DFT results

The (221) surface plane of Fe<sub>3</sub>B<sub>2</sub> (iron boride) (space group P4/mbm) was studied in DFT (PBEsol), where its surface formation energy equals 2.97 J m-2. Ca<sub>6</sub>VO<sub>8</sub> (calcium vanadium oxide) (space group Fm-3m) was studied in HSE06 hybrid DFT, where its HSE06 Young's modulus equals 188 GPa, its shear modulus μ equals 76.4 GPa, its incompressibility equals 115 GPa, its G<sub>min</sub> equals 75.0 GPa and its ratio of bulk modulus K to shear modulus μ equals 1.50. Within r2SCAN meta-GGA, the (11-2) surface plane of Hf<sub>3</sub>Zr<sub>2</sub>Ni<sub>2</sub> intermetallic (space group C2/m) (spin polarisation off) is found to have a surface formation energy of 1.90 J m-2. tetragonal Nb<sub>5</sub>Ge<sub>3</sub> was studied in PBEsol+DMFT at 600 K with a fixed double counting, where its minimum of the magnetic-ion character at the VBM and at the CBM (DMFT, 0 if gapless or if the gap is set by a wide band) equals 0.00 %. In<sub>2</sub>GeSb<sub>2</sub> (space group C2/m) was studied in r2SCAN+rVV10, where its V/N equals 27.2 Å³/atom. Within r2SCAN meta-GGA, CuAl2-type Ta2Ni (space group I4/mcm) is found to have a shear modulus μ of 99 GPa and a Young's modulus of 261 GPa. Sr<sub>4</sub>RuNbO<sub>8</sub> (strontium ruthenium niobium oxide) (space group Cmmm) was studied in PBEsol+DMFT at 600 K, where its minimum of the magnetic-ion character at the VBM and at the CBM (DMFT, 0 if gapless or if the gap is set by a wide band) equals 73 %. 19H-SiC was studied in HSE06 hybrid DFT, where its calculated band gap E<sub>g</sub> equals 2.87 eV. In experiments on SiC (4H, P63mc), the band gap is 3.26 eV (below 5 K). Within r2SCAN meta-GGA, Mn13Fe3 (space group Amm2) is found to have a calculated band gap E<sub>g</sub> of 0.00 eV. Within r2SCAN meta-GGA, HfTe (hafnium telluride) (space group P-6m2) is found to have a theoretical density of 10.80 g/cc, an E<sub>compound</sub> − E<sub>competing</sub> phases of 42 meV atom⁻¹ and a DOS(E<sub>F</sub>) of 0.09 per eV per atom. Within the RPA on the bulk modulus (on r2SCAN's orbitals), Cd<sub>2</sub>HgSe<sub>2</sub>S (space group Cmc2<sub>1</sub>) is found to have a bulk modulus in the random-phase approximation of 53.6 GPa. The (100) surface plane of Na<sub>3</sub>AlH<sub>6</sub> (sodium aluminum hydride) (space group P2<sub>1</sub>/c) was studied in r2SCAN meta-GGA, where its surface formation energy equals 0.46 J m-2. The (010) surface of PmCu (space group Cmcm) was studied in r2SCAN meta-GGA, where its surface formation energy equals 0.87 J m-2. Within r2SCAN meta-GGA, the (133) surface of La2Co2Rh3B4 (space group Fmmm) is found to have a surface formation energy of 1.84 J m-2. ZrTi3As2 (space group I4mm) was studied in the RPA on formation and cohesion (on r2SCAN's orbitals) (remark: from hcp Zr, hcp Ti and grey As), where its RPA formation energy equals -0.94 eV atom⁻¹. Within r2SCAN+DMFT at 600 K, paramagnetic, ZnTi<sub>6</sub>N<sub>4</sub> (zinc titanium nitride) (space group Cmcm) is found to have a DMFT mass renormalization of 1.18, a DMFT Sommerfeld coefficient per mole of formula units of 13.9 mJ/(mol K²), a DMFT instantaneous local magnetic moment of 1.572 Bohr magnetons, a long-time μ<sub>loc</sub> (DMFT) of 0.11 Bohr magnetons and a DMFT spectral gap in the paramagnetic state of 0.0 eV. Sr<sub>2</sub>Al<sub>2</sub>O<sub>5</sub> (strontium aluminum oxide) (space group Ima2) was studied in r2SCAN meta-GGA, where its V/N equals 12.4 Å³/atom. Within HSE06 hybrid DFT, half-Heusler SnPdTi is found to have a formation energy of -0.68 eV atom⁻¹. Within r2SCAN meta-GGA, SrIr2Al3 (space group P6/mmm) is found to have a shear modulus μ of 53 GPa and a Young's modulus of 138 GPa. KNa2FeO3 (space group Pnma) was studied in r2SCAN meta-GGA, where its formation energy equals -1.68 eV atom⁻¹. ZnBeTe<sub>2</sub> (zinc beryllium telluride) (space group I-42d) was studied in r2SCAN meta-GGA, where its shear modulus μ equals 33 GPa and its Young's modulus equals 82 GPa. Gd<sub>2</sub>Sn<sub>2</sub>O<sub>7</sub> (gadolinium tin oxide) (space group Fd-3m) was studied in r2SCAN meta-GGA, where its formation energy equals -2.80 eV atom⁻¹. Ca<sub>5</sub>Re<sub>2</sub>N<sub>6</sub> (calcium rhenium nitride) (space group C2/c) was studied in HSE06 under pressure (with r2SCAN's cells and pressures), where its HSE06 minimum direct gap deformation potential dE_g^dir/d ln V equals 0.32 eV. MnCo intermetallic (space group Pm-3m) was studied in r2SCAN meta-GGA, where its theoretical density equals 8.25 g/cc, its E<sub>compound</sub> − E<sub>competing</sub> phases equals 70 meV atom⁻¹, its E<sub>coh</sub> per atom equals 4.08 eV atom⁻¹ and its DOS(E<sub>F</sub>) equals 0.74 per eV per atom. Within r2SCAN meta-GGA, PbLi<sub>2</sub>SiO<sub>4</sub> (space group I-42m) is found to have a calculated band gap E<sub>g</sub> of 3.79 eV. AgCoF<sub>6</sub> (silver cobalt fluoride) (space group P-1) was studied in r2SCAN+U, where its maximum local magnetic moment equals 2.97 Bohr magnetons, its magnetization equals 0.00 T and its min(E<sub>non</sub>-FM) − E<sub>FM</sub> equals -3 meV per magnetic atom. Sb<sub>3</sub>AsTe<sub>3</sub> (space group R3m) was studied in r2SCAN meta-GGA, where its V/N equals 31.5 Å³/atom. K<sub>2</sub>Pb<sub>2</sub>Se<sub>3</sub> (potassium lead selenide) (space group C2/c) was studied in r2SCAN+rVV10, where its bulk modulus B<sub>0</sub> equals 19 GPa. TlCr3O8 (space group C2/m) was studied in r2SCAN+U, where its V/N equals 15.2 Å³/atom. Within r2SCAN+rVV10, Na<sub>2</sub>MgH<sub>4</sub> (sodium magnesium hydride) (space group I4/mmm) is found to have a mean reaction energy for full H<sub>2</sub> release of 1.11 eV per molecule. Sc4HfN4 (space group R-3m) was studied in the RPA on the bulk modulus (on r2SCAN's orbitals), where its bulk modulus in the random-phase approximation equals 171 GPa. Within r2SCAN meta-GGA, Sc<sub>7</sub>Ge<sub>2</sub>Te<sub>2</sub> (space group C2/m) (remark: the magnetic order is undecided) is found to have a net spin moment of 0.13 μ_B/atom.